First-principles data

Formula; Symmetry; Case; Method; Result
trigonal Zn2CaAs2; P-3m1; gap: HSE06, wavelength: 589, thickness: 500; r2SCAN+rVV10 with independent particles and HSE06's gap; "variation of the optical absorption onset with polarisation 0.18 eV; α at λ = 589 nm 1.76 per μm; theoretical maximum solar cell efficiency for a film 500 nm thick 17.2 %; electronic contribution to the relative permittivity at the independent-particle level 10.21"
tetragonal ZnBaBr4; I41/a; gap: HSE06, wavelength: 589, thickness: 500; r2SCAN with independent particles and HSE06's gap; "variation of the optical absorption onset with polarisation 0.20 eV; α at λ = 589 nm 0.00 per μm; electronic contribution to the relative permittivity at the independent-particle level 3.38; Abbe no. 30.6"
cubic TaIrBa2O6; Fm-3m; gap: HSE06, wavelength: 589, thickness: 500; r2SCAN with independent particles and HSE06's gap; "variation of the optical absorption onset with polarisation 0.00 eV; α at λ = 589 nm 0.00 per μm; electronic contribution to the relative permittivity at the independent-particle level 5.22; Abbe no. 22.7"
rhombohedral GaCd2BiO6; R3; gap: HSE06, wavelength: 589, thickness: 500; r2SCAN with independent particles and HSE06's gap; "variation of the optical absorption onset with polarisation 0.26 eV; α at λ = 589 nm 0.42 per μm; theoretical maximum solar cell efficiency for a film 500 nm thick 15.9 %; electronic contribution to the relative permittivity at the independent-particle level 4.76"